r2SCAN shifted to the HSE06 gap predicts that KIO3 in R3c has an onset of direct absorption at 1 per μm of 4.09 eV, a calculated onset above band gap of 0.00 eV, an onset of direct absorption at 10 per μm of 4.51 eV, a direct absorption at 589 nm of 0.00 per μm and an efficiency of an ideal solar cell 0.5 μm thick by direct absorption of 0.0 %. r2SCAN+U+rVV10 shifted to the HSE06 gap predicts that MnTl₃Li₃Cl₈ in R3̄m has an onset of direct absorption at 1 per μm of 4.17 eV, a calculated onset above band gap of 1.30 eV, an onset of direct absorption at 10 per μm of 4.25 eV, a direct absorption at 589 nm of 0.00 per μm and an efficiency of an ideal solar cell 0.5 μm thick by direct absorption of 0.2 %. r2SCAN shifted to the HSE06 gap+SOC gives BiAgLi₂Cl₆ in R3 an onset of direct absorption at 1 per μm of 3.63 eV, a calculated onset above band gap of 0.21 eV, an onset of direct absorption at 10 per μm of 3.63 eV, a direct absorption at 589 nm of 0.00 per μm and an efficiency of an ideal solar cell 0.5 μm thick by direct absorption of 0.7 %. r2SCAN shifted to the HSE06 gap predicts that YEuLi₂F₈ in I4̄ has an onset of direct absorption at 1 per μm of 5.43 eV, a calculated onset above band gap of 0.00 eV, an onset of direct absorption at 10 per μm of 11.68 eV, a direct absorption at 589 nm of 0.00 per μm and an efficiency of an ideal solar cell 0.5 μm thick by direct absorption of 0.0 %. r2SCAN+rVV10 shifted to the HSE06 gap predicts that RbK2InI4 in P2/m has an onset of direct absorption at 1 per μm of 3.70 eV, a calculated onset above band gap of 0.06 eV, an onset of direct absorption at 10 per μm of 4.09 eV, a direct absorption at 589 nm of 0.00 per μm and an efficiency of an ideal solar cell 0.5 μm thick by direct absorption of 0.5 %. r2SCAN+U shifted to the HSE06 gap gives ScFeAg₂O₄ in P3̄m1 an onset of direct absorption at 1 per μm of 2.79 eV, a calculated onset above band gap of 0.00 eV, an onset of direct absorption at 10 per μm of 3.58 eV, a direct absorption at 589 nm of 0.00 per μm and an efficiency of an ideal solar cell 0.5 μm thick by direct absorption of 7.2 %. r2SCAN+rVV10 shifted to the HSE06 gap predicts that Re₂O₁₃S₂ in Pbcm has an onset of direct absorption at 1 per μm of 3.76 eV, a calculated onset above band gap of 0.06 eV, an onset of direct absorption at 10 per μm of 4.31 eV, a direct absorption at 589 nm of 0.00 per μm and an efficiency of an ideal solar cell 0.5 μm thick by direct absorption of 0.4 %. r2SCAN shifted to the HSE06 gap predicts that CuAgP₂O₆ in C2/c has an onset of direct absorption at 1 per μm of 3.71 eV, a calculated onset above band gap of 0.39 eV, an onset of direct absorption at 10 per μm of 6.75 eV, a direct absorption at 589 nm of 0.00 per μm and an efficiency of an ideal solar cell 0.5 μm thick by direct absorption of 0.8 %. r2SCAN shifted to the HSE06 gap predicts that RhHgTlF₆ in P312 has an onset of direct absorption at 1 per μm of 3.83 eV, a calculated onset above band gap of 0.43 eV, an onset of direct absorption at 10 per μm of 3.90 eV, a direct absorption at 589 nm of 0.00 per μm and an efficiency of an ideal solar cell 0.5 μm thick by direct absorption of 0.2 %. r2SCAN shifted to the HSE06 gap gives CaAsS₃ in P2₁/c an onset of direct absorption at 1 per μm of 3.32 eV, a calculated onset above band gap of 0.13 eV, an onset of direct absorption at 10 per μm of 3.47 eV, a direct absorption at 589 nm of 0.00 per μm and an efficiency of an ideal solar cell 0.5 μm thick by direct absorption of 2.0 %. r2SCAN+rVV10 shifted to the HSE06 gap predicts that NaAg2YCl6 in R3 has an onset of direct absorption at 1 per μm of 5.09 eV, a calculated onset above band gap of 0.73 eV, an onset of direct absorption at 10 per μm of 5.28 eV, a direct absorption at 589 nm of 0.00 per μm and an efficiency of an ideal solar cell 0.5 μm thick by direct absorption of 0.0 %. r2SCAN+rVV10 shifted to the HSE06 gap gives NdBrF₂ in R3̄m (remark: 4f levels left out) an onset of direct absorption at 1 per μm of 6.29 eV, a calculated onset above band gap of 0.05 eV, an onset of direct absorption at 10 per μm of 6.48 eV, a direct absorption at 589 nm of 0.00 per μm and an efficiency of an ideal solar cell 0.5 μm thick by direct absorption of 0.0 %. r2SCAN+rVV10 shifted to the HSE06 gap gives C₄H₁₄CuK₂N₆O₈ in P2₁/c an onset of direct absorption at 1 per μm of 5.90 eV, a calculated onset above band gap of 1.64 eV, an onset of direct absorption at 10 per μm of 6.25 eV, a direct absorption at 589 nm of 0.00 per μm and an efficiency of an ideal solar cell 0.5 μm thick by direct absorption of 0.0 %. r2SCAN shifted to the HSE06 gap gives Hf₂ON₂ in P1 an onset of direct absorption at 1 per μm of 3.81 eV, a calculated onset above band gap of 0.53 eV, an onset of direct absorption at 10 per μm of 4.28 eV, a direct absorption at 589 nm of 0.00 per μm and an efficiency of an ideal solar cell 0.5 μm thick by direct absorption of 0.6 %. r2SCAN shifted to the HSE06 gap gives Rb2TlGa3F12 in R-3m an onset of direct absorption at 1 per μm of 6.12 eV, a calculated onset above band gap of 0.14 eV, an onset of direct absorption at 10 per μm of 6.23 eV, a direct absorption at 589 nm of 0.00 per μm and an efficiency of an ideal solar cell 0.5 μm thick by direct absorption of 0.0 %. r2SCAN shifted to the HSE06 gap gives AlInMgO₄ in P4₁22 an onset of direct absorption at 1 per μm of 5.16 eV, a calculated onset above band gap of 0.70 eV, an onset of direct absorption at 10 per μm of 5.54 eV, a direct absorption at 589 nm of 0.00 per μm and an efficiency of an ideal solar cell 0.5 μm thick by direct absorption of 0.0 %.